DFT-r2SCAN gives tetragonal Mn4VN5 (space group I4/m) a mean atomic volume of 9.2 Å3/atom.
r2SCAN+rVV10 gives the (10-1) surface plane of monoclinic GdIn7Se19S (space group P21) a surface energy γ of 0.18 J/m2.
DFT-r2SCAN gives rhombohedral Na2Li6CeO6 (space group R-3) a formation energy of -2.26 eV atom⁻¹.
r2SCAN+U predicts that Ni(IO3)2 (space group P3) has a formation energy of -0.60 eV atom⁻¹. When Ni(IO3)2 (phase not stated) is measured, the formation enthalpy is -116.9 kcal/mol, or -0.5633 eV/atom (298 K).
DFT-r2SCAN gives orthorhombic ZnBeSe2 (space group Pmc21) a formation energy of -0.86 eV atom⁻¹.
an optimally tuned hybrid (PBE-based) predicts that monoclinic K2MgP2S6 (space group P21/c) has a calculated difference between the minimum direct gap and the fundamental gap with the optimally tuned hybrid functional of 0.13 eV, a tuned short-range Fock exchange fraction α of 34.2 % and a Wannier function spread (tuning orbital) of 2.04 Å².
DFT-r2SCAN predicts that monoclinic SrCaBiTaO6 (space group P21) has a self-trapped hole level depth of 1.32 eV and an energy gain upon hole self-trapping of 0.47 eV.
r2SCAN+U predicts that Co5MnAu6O12 (space group C2/m) has a bulk modulus K of 193 GPa.